Simulation summary

Crystal	Space group	System	Functional	Remark	Result
YTeBr	Pmmn	-	MACE-MPA-0+D3(BJ) (machine-learned potential)	-	formation energy -1.8 eV atom⁻¹
ScCuIn	P-62m	-	r2SCAN	-	cell volume per atom 18 Å³ per atom
Heusler TiRu2Si	-	(110) surface plane, 14.7 Å film	PBEsol	-	WF 4.4 eV
YIr2B2	Fddd	(010) surface plane, 4.6 Å film	PBEsol	-	calculated VBM–CBM gap 0.0 eV
Y6P5As	C2/m	neutral vacant phosphorus site (site 1 of 3), 36-atom cell, from the pure elements	r²SCAN+D3(BJ)-ATM	-	ΔE_f 3.7 eV
Sn5TeSe5	P-1	-	r2SCAN	-	lattice parameter along the a axis 5.955 Å; cell parameter along the b axis 7.208 Å; cell parameter along the c axis 8.529 Å
MnZrS3	P2_1/m	-	LDA	-	N(E) within ~0.2 eV of E_F 0.344 states/eV per atom; spin polarisation in the vicinity of the Fermi level 51.64 %; largest local spin magnetic moment μ_spin 4.000 Bohr magnetons
MnCo4Ga3	R-3m	-	PBEsol	-	N(E) within ~0.4 eV of E_F 0.625 states/eV per atom; spin polarisation in the vicinity of the Fermi level 32.81 %; largest local spin magnetic moment μ_spin 2.912 Bohr magnetons
keatite (silica)	P4_32_12	neutral vacant silicon site (site 2 of 2), 36-atom cell	vdW-DF-C09	-	total spin magnetic moment of the cell 4 Bohr magnetons; largest local spin magnetic moment μ_spin 0.852 Bohr magnetons
YIrSn	Pnma	palladium atom occupying an iridium lattice site, 1 in 8	HSE06	-	N(E) within ~0.4 eV of E_F 0.430 states/eV per atom
LiNbSe3	R-3	-	MACE-MPA-0 (machine-learned potential)	-	bulk modulus B_0 23 GPa
ordered TaW0.75Mo0.25	Pmmm	neutral vacant tantalum site (next to 8 W), 32-atom cell, from the pure elements	HSE06	doubtful: it includes the strain energy of another functional's geometry	ΔE_f 5.4 eV